First-principles data

When Al5Sb3Te3 (space group Cm) is calculated with HSE06, the computed band gap Eg is 1.23 eV.
When the strontium ruthenium oxide SrRuO4 (space group #88) is calculated with Meep, on r²SCAN with the gap of HSE06, the ER of the wire-grid polarizer (WGP) at 248 nm is 18.8 dB and the transmission of the wire grid at 248 nm is 52 %.
When Ag2Se4SiZn (space group #7) is calculated with r2SCAN, the atomic volume is 24.2 A^3/atom.
When Bi4O4Se3 (space group Cm) is calculated with r2SCAN, the heat of formation is -0.90 eV/atom.
We ran r2SCAN on L12 Mn3Sb (221) (space group #221) and found that its surface energy is 1.05 J/m^2.
When the barium silver scandium oxide Ba2AgScO4 (space group #123) is calculated with r2SCAN, the κL along the highest-κ direction at room temperature (r2SCAN, BTE) is 3.80 W m⁻¹ K⁻¹.
We ran Boltzmann equation in PBEsol on ilmenite-type GeO3Zn (temperature: 300) and found that its mean κL at room temperature (BTE, PBEsol) is 8.41 W m⁻¹ K⁻¹, its lattice thermal conductivity along the least conductive direction at room temperature (BTE, PBEsol) is 6.22 W m⁻¹ K⁻¹, its ratio of κph in the most conductive direction to that in the least conductive (300 K, Boltzmann equation, PBEsol) is 1.53, its mean relative phonon linewidth at room temperature (BTE, PBEsol) is 1.96 % and its fraction of lattice thermal conductivity due to wave-like tunneling at room temperature from the Boltzmann transport equation with PBEsol is 4.35 %.
When the (201) surface of bismuth rhodium telluride BiRhTe (space group #198) is calculated with r2SCAN, the surface energy is 0.94 J/m^2.
When Co7Ge3 (space group C2/m) is calculated with r2SCAN, the highest magnetic moment on any atom is 1.95 Bohr magnetons, the Js is 1.01 T, the magnitude of the spin polarization at the Fermi level is 34 % and the energy change from FM to the most stable non-FM ordering is 39 meV per magnetic atom.
When the vanadium molybdenum silicide VMo4Si3 (space group #140) is calculated with r²SCAN, for the best-conducting or the mean polarisation (remark: above a zero of ε1 at 0.30 eV that is too damped to count), the energy of the lowest-lying plasmon mode for the most conducting or the mean polarization is 22.10 eV.
We ran r2SCAN on the gadolinium nickel telluride Gd6NiTe2 (space group #189) and found that its atomic volume is 27.5 A^3/atom.
When the (101) surface of LuPt2Si2 (space group I4/mmm) is calculated with r2SCAN, the surface energy is 1.39 J/m^2.